Compound & Symmetry & Theory & Result \\
\hline
tetragonal MnFe2AuN & P4/mmm, #123 & r2SCAN & average Mn Bader charge 1.05 e; average Fe Bader charge 0.81 e; average Au Bader charge -1.09 e; average N Bader charge -1.58 e \\
rhombohedral AgAl3(BO3)4 & R32, #155 & r2SCAN & average Ag Bader charge 1.13 e; average Al Bader charge 2.61 e; average B Bader charge 2.44 e; average O Bader charge -1.56 e \\